Simulation summary

compound, symmetry, case, theory, remark, energy of formation [eV]
tetragonal NiAg2Zn5, I4/mmm, "neutral V_Zn defect (12-fold site), 32-atom supercell, elemental reference states", r2SCAN+rVV10, -, 0.16
tetragonal Ca3Pd4Al4, I-42m, "neutral Al_Pd defect, 33-atom supercell, elemental reference states", rev-vdW-DF2, doubtful: it includes the strain energy of another functional's geometry, 1.40
hexagonal Ba4Mg2RhCu, P-6m2, "neutral Rh_Mg defect (next to 3 Rh), 32-atom supercell, elemental reference states", r²SCAN, doubtful, 0.15
triclinic Cd4Sn5GeO16, P-1, "neutral V_O defect (site 4 of 8), 52-atom supercell, elemental reference states", r²SCAN, doubtful: the cell isn't fully relaxed, 3.59
trigonal Hf2Zr2SSe7, P3m1, "neutral V_Se defect (site 5 of 7), 48-atom supercell, elemental reference states", rVV10, -, 3.74
cubic ScRhNiZn, F-43m, "neutral Zn_Sc defect, 32-atom supercell, elemental reference states", r²SCAN, -, 0.88
triclinic Hf2Mo2C3, P-1, "neutral V_C defect (next to 3 Hf and 3 Mo), 35-atom supercell, elemental reference states", r²SCAN, -, 1.91
tetragonal Y4CNO2, I4/mmm, "neutral V_N defect, 32-atom supercell, elemental reference states", r²SCAN, -, 4.29
orthorhombic Cs4Au3Ag, Pmm2, "neutral V_Cs defect (next to 7 Au), 32-atom supercell, elemental reference states", PBEsol, -, 1.56
tetragonal Mn3Ge, I4/mmm, "neutral V_Mn defect (site 2 of 2), Mn-rich limit, 32-atom supercell", PET-OMat-S (machine-learned potential), -, 1.37
Hf2CrMn3, R-3m, "neutral Mn vacancy, 24-atom cell, from the pure elements", r²SCAN, doubtful: it includes the strain energy of another functional's geometry, 2.89
trigonal KBaVF6, P3m1, "neutral K_i defect, 27-atom supercell, elemental reference states", GAM, doubtful: it includes the strain energy of another functional's geometry, 1.91